First-principles data

Q: What does PBEsol give for Cr3Ge (Pm-3n)?
A: The mass density is 8.18 g/cm3, the formation energy with respect to competing phases is -145 meV atom⁻¹ and the DOS at the Fermi level is 0.75 per eV per atom.
When it is measured, the density is 7.28 g/cm³ (cubic).

Task: estimate the r2SCAN result for Li$_2$SbS$_3$ (P-1, triclinic).
Answer: mass density 2.93 g/cm3, formation energy with respect to competing phases 55 meV atom⁻¹ and crystal binding energy relative to isolated atoms 3.30 eV atom⁻¹